Calculated properties

CaMgSb$_{2}$, (100) film, film thickness ca. 9 Å, Miller indices {100} referred to the underlying tetragonal lattice; hybrid DFT (HSE06); electron affinity 3.5 eV
Ga$_{2}$Si$_{2}$O$_{7}$ (C2/m), (110) surface, 14.5-Å-thick slab; HISS; electron affinity 3.7 eV
monoclinic HfS₆SnTi (Cm, No. 8), freestanding sheet, number of layers: 2; DFT (r2SCAN) (remark: doubtful); electron affinity 5.8 eV
Al$_{2}$VO$_{5}$ (Cmcm), (001) surface, 4.8-Å-thick slab; hybrid DFT (HSE06); electron affinity 3.2 eV
LiTlHgTe$_{2}$ (C2/m), (110) surface, 8.6-Å-thick slab; rev-vdW-DF2; electron affinity 3.6 eV
BaNiO₂, (100)-oriented slab, slab thickness of about 14 Å; DFT (r2SCAN); electron affinity 3.0 eV
Sr$_{2}$UCu$_{2}$S$_{5}$ (C2/m), (010) surface, 3.9-Å-thick slab; DFT (r2SCAN); electron affinity 3.1 eV
CdHg$_{2}$SeTe$_{2}$ (Imm2), (100) surface, 4.5-Å-thick slab; DFT (LDA); electron affinity 4.2 eV
Sc$_{4}$C$_{2}$SSe (P$\bar{6}$m2), (11$\bar{2}$0) surface, 3.4-Å-thick slab; r²SCAN+SOC; electron affinity 2.8 eV
Rb2MgHF3, (100) film, about 10 Å thick ({100} on the underlying tetragonal axes), with K for the outermost Rb; DFT-PBEsol; electron affinity 0.8 eV
Ag2InGaTe4 (I-42m), (100) surface, 12.5 Å film; WC; electron affinity 3.9 eV
ScIn$_{4}$N$_{5}$ (Cm), (010) surface, 7.0-Å-thick slab; DFT (r2SCAN); electron affinity 3.9 eV
Cu$_{2}$HfS$_{2}$Se (C2/m), (001) surface, 19.9-Å-thick slab; r²SCAN+rVV10; electron affinity 3.8 eV
LiCl, (110) film, about 12 Å thick, with Na for the outermost Li; DFT-PBEsol; electron affinity 1.9 eV
silicon ditelluride (SiTe$_{2}$) (P2$_{1}$/c), sheet, 2-layer-thick film; DFT-PBEsol; electron affinity 3.9 eV
TlCdAsBr$_{6}$ (P312), (11$\bar{2}$0) surface, 10.4-Å-thick slab; HISS+SOC; electron affinity 3.4 eV